Simulation summary

- ZnCo2Sc2 (Immm): rev-vdW-DF2 (remark: doubtful: it includes the strain energy of another functional's geometry) E_form -0.39 eV atom⁻¹